Computed values

| Crystal | Space group | Functional | Average distance from the Sm site to its 9 nearest neighbors [Å] |
|---|---|---|---|
| SmGaSe2 | Pm | PBEsol | 3.038 |